First-principles data

formula & system & method & remark & energy of the highest occupied molecular orbital [eV] & lowest unoccupied MO energy (orbital may be spatially diffuse) [eV] & gas-to-solution transfer energy (continuum solvent model) [kJ/mol] & dipole moment [D] \\
\hline
aqueous [Cu(HO2)(H2O2)(O2)(H2O)] complex & square planar, triplet, ligand bound by 2 O and 1 OH, protonated at O ×2 and coordinated O; ligand, in any protonation state: peroxide & ωB97M-V/SMD//B3LYP-D4 with no outer waters & a ligand is largely a radical, so the oxidation state is only formal & -8.700 & -0.696 & -116.5 & 10.75 \\